Ba$_{3}$Lu$_{2}$O$_{6}$ (space group #139) by py-sc-fermi, on r2SCAN's energies with HSE06's band edges (remark: or less) → log10 of the free electrons per cm³ at 300 K 8.0
pyrochlore Lu$_{2}$Sn$_{2}$O$_{7}$, put: donor, on: anion, density: saturated, kelvin: 300, level: hse06-edges, depth: 0.03 by py-sc-fermi, on r2SCAN's energies with HSE06's band edges (remark: with a chosen level of 0.03 eV) → log10 of the free electrons per cm³ at 300 K 13.8, log10 of the dissolved donor atoms per cm³ 17.3, Fermi level at 300 K, below the conduction-band bottom 0.29 eV
MgZn$_{2}$O$_{3}$ (space group #36), put: donor, on: cation, density: saturated, kelvin: 300, level: hse06-edges by py-sc-fermi, on r2SCAN's energies with HSE06's band edges → log10 of the free electrons per cm³ at 300 K 17.5, log10 of the dissolved donor atoms per cm³ 18.0, Fermi level at 300 K, below the conduction-band bottom 0.06 eV